Simulation summary

gaseous GaF2(NH2)⁻, doublet, anion of: amidodifluorogallium | ωB97X-D3(BJ) | Hirshfeld partial charge on gallium: 0.17 e | Hirshfeld net atomic charge on each fluorine: -0.42 e | q_Hirshfeld(NH2 ligand): -0.33 e | Hirshfeld atomic spin population of gallium: 0.73 | Hirshfeld spin on each F: 0.06 | spin population of the amido fragment from Hirshfeld analysis: 0.15
cyclo[C(O)CH₂CHCHCHCH₂CH₂CH](ads) on Cu(111) | rev-vdW-DF2 | total net Bader charge summed over the adsorbate atoms: -0.75 e | ΔΦ (after minus before adsorption) at one adsorbate per 0.9 nm²: -1.07 eV | highest harmonic vibrational frequency of the adsorbate: 2992 cm^-1
gallium(III) nitride, W interstitial (Wᵢ), μ_tot(q = +3) = 1 μB, μ_tot(q = +2) = 2 μB, q = +3 in a metastable atomic configuration | DD-r2SCAN + one-dimensional multiphonon theory with HSE06 coupling (remark: the carrier changes its orbital on the way; from an extrapolated curve; the repulsion is overstated; depends on where the coupling is taken; such values missed their lab check badly, and real capture can be far faster) | σp (direct multiphonon, 300 K, q = +2): 1.2e-22 cm²
clean RuAl(110) surface, C atom (bonded to 3 H and Si) of intact adsorbed SiMeCl3, 1.00 nm⁻² coverage | r2SCAN on r2SCAN+rVV10 geometries (remark: at best metastable, as a reacted form is lower) | C Bader charge (ground state): -0.86 e | net Bader charge of the core-ionized carbon atom, core-hole charge included: -1.47 e | extra electrons in the adsorbate's Bader volumes with the core hole relative to the ground state (overestimate of charge transfer): 0.43
alpha-quartz SiO2 (P3221), C on Si's site next to interstitial O, in its lowest form at each charge | DD-r2SCAN (remark: not checked against measurements) | lowest eigenvalue of the elastic dipole tensor in charge state 0 (positive for lattice expansion): -9.6 eV | median of the three elastic dipole tensor eigenvalues for the defect with charge 0 (positive when the crystal tends to expand): -5.4 eV | largest eigenvalue of the defect force-dipole tensor at charge 0 (positive when the defect expands the lattice): 10.6 eV
substrate-free HfO₂ film 8 cation layers thick, cut parallel to the (100) plane of the tetragonal P42/nmc crystal, 1 adsorbed H₂O per face per 37 Å² surface unit cell, indices based on a 3.6 × 3.6 × 5.2 Å unit cell | LDA on r2SCAN+rVV10 geometries (remark: the same calculation in r2SCAN+rVV10 missed its lab check; it may have no barrier to the lower form; only metastable) | surface energy per unit area (mean of both faces, relative to the crystal and free H2O at 0 K): 0.77 J/m²
Σ35 (513)[11-2] symmetric tilt grain boundary in fcc Rh | r²SCAN | nearest-neighbour Rh–Rh spacing (minimum): 2.50 Å
CH₃C(O)CC(CH₂)O + O → CH₃C(O)CC(CH)O + OH reaction with all species adsorbed on Ir(211) | RPBE//rev-vdW-DF2 (remark: not checked against measurements) | energy change of the surface reaction, each species adsorbed on its own: 0.15 eV